Simulation summary

With r²SCAN, we obtain for lanthanum difluoride (LaF2) (I4/mmm) a bulk modulus B of 87 GPa. Calculations on Ca5Nb3O12 (P-1) with r²SCAN yield a bulk modulus B of 151 GPa. With r²SCAN, we obtain for Zr4V5Mo3 (P-6m2) a bulk modulus B of 131 GPa. With r²SCAN, we obtain for bismuth indate (BiInO3) (P-1) a bulk modulus B of 82 GPa. Calculations on Li18Rh4Be3H15 (I4mm) with r²SCAN yield a bulk modulus B of 51 GPa. Calculations on Nb4VTe4 (P2/m) with r²SCAN yield a bulk modulus B of 56 GPa. With r2SCAN+rVV10, we obtain for Cs8VAs14O3F (P1) a bulk modulus B of 11 GPa. With r²SCAN, we obtain for TiFeGe (P-62m) a bulk modulus B of 144 GPa. Calculations on ZnAl2Se4 (Cm) with r²SCAN yield a bulk modulus B of 24 GPa. Measurements on ZnAl2Se4 (defect chalcopyrite, I-4) find a bulk modulus of 43.7 GPa (second-order Birch-Murnaghan fit, high-pressure X-ray diffraction). With r²SCAN, we obtain for TiB4 (P63/mmc) a bulk modulus B of 225 GPa. With r2SCAN+D4, we obtain for Bi2SbSe3 (P-3m1) a bulk modulus B of 32 GPa. Calculations on Nb4ZnSi7 (C2) with r²SCAN yield a bulk modulus B of 175 GPa. Calculations on Mn2CoGa (P4/mmm) with r²SCAN yield a bulk modulus B of 118 GPa. Calculations on spinel CuV2S4 with PBEsol yield a bulk modulus B of 104 GPa. Calculations on Ca5(BO3)3F (Cm) with r²SCAN yield a bulk modulus B of 96 GPa. Calculations on Mn2IrPd3Zn3 (P-1) with r²SCAN yield a bulk modulus B of 157 GPa.